Calculated properties

BaPdScS<sub>3</sub> (Cmcm, orthorhombic) was studied in r²SCAN, where its ε″ (interband, 3 eV) equals 6.8 and its ε″ (interband, 5 eV) equals 7.4. Within r²SCAN, La2Pt3CuGe4 (P-4m2) is found to have an ε″ (interband, 0.5 eV) of 56, an ε″ (interband, 0.75 eV) of 36, an ε″ (interband, 1 eV) of 25, an ε″ (interband, 1.25 eV) of 21, an ε″ (interband, 1.5 eV) of 17 and an ε″ (interband, 2 eV) of 11. BaAgGe (Imm2) was studied in r²SCAN, where its ε″ (interband, 3 eV) equals 14 and its ε″ (interband, 5 eV) equals 4.9. CaYMgZn (F-43m, cubic) was studied in r²SCAN, where its ε″ (interband, 0.5 eV) equals 49, its ε″ (interband, 0.75 eV) equals 28, its ε″ (interband, 1 eV) equals 22, its ε″ (interband, 1.25 eV) equals 17, its ε″ (interband, 1.5 eV) equals 11 and its ε″ (interband, 2 eV) equals 11. Within r²SCAN, Cu<sub>4</sub>Au<sub>2</sub>Ga (Cmmm, orthorhombic) is found to have an ε″ (interband, 0.5 eV) of 87, an ε″ (interband, 0.75 eV) of 55, an ε″ (interband, 1 eV) of 48, an ε″ (interband, 1.25 eV) of 32, an ε″ (interband, 1.5 eV) of 19 and an ε″ (interband, 2 eV) of 12. Ba<sub>5</sub>Ag<sub>4</sub>Zn (P4/mmm, tetragonal) was studied in r²SCAN, where its ε″ (interband, 0.5 eV) equals 27, its ε″ (interband, 0.75 eV) equals 8.3, its ε″ (interband, 1 eV) equals 5.8, its ε″ (interband, 1.25 eV) equals 8.8, its ε″ (interband, 1.5 eV) equals 8.0 and its ε″ (interband, 2 eV) equals 4.9. Within r²SCAN, LaCu4P3 (P4/mmm) is found to have an ε″ (interband, 3 eV) of 9.2 and an ε″ (interband, 5 eV) of 9.6. Within r²SCAN, ZrTiNi (Pnma, orthorhombic) is found to have an ε″ (interband, 0.5 eV) of 60, an ε″ (interband, 0.75 eV) of 43, an ε″ (interband, 1 eV) of 39, an ε″ (interband, 1.25 eV) of 33, an ε″ (interband, 1.5 eV) of 27 and an ε″ (interband, 2 eV) of 21. Within r²SCAN, La2Au3Al (Fmmm) is found to have an ε″ (interband, 3 eV) of 5.7 and an ε″ (interband, 5 eV) of 7.4. Sr<sub>4</sub>Ca<sub>4</sub>Mg (I4/mmm, tetragonal) was studied in r²SCAN, where its ε″ (interband, 3 eV) equals 2.5 and its ε″ (interband, 5 eV) equals 2.0. Within r²SCAN+rVV10, Nb2RhSe6 (C2/m) is found to have an ε″ (interband, 3 eV) of 10 and an ε″ (interband, 5 eV) of 11. TiRuIr2 (P4/mmm) was studied in r²SCAN, where its ε″ (interband, 0.5 eV) equals 63, its ε″ (interband, 0.75 eV) equals 52, its ε″ (interband, 1 eV) equals 38, its ε″ (interband, 1.25 eV) equals 41, its ε″ (interband, 1.5 eV) equals 24 and its ε″ (interband, 2 eV) equals 32.